Crystal; System; Method; Remark; Stable charge across the gap of Si0.75Ge0.25 [e]
SiO2 on Si0.75Ge0.25(001) strained to Si; Si dangling bond (backed by two Si and one Ge, a model of the Pb1 centre) with Sb in place of the Si near the interface, 1.0 Å into the Si0.75Ge0.25 from interface 1; HSE06 hybrid DFT; "one site in one model; shallow levels aren't counted"; 0.00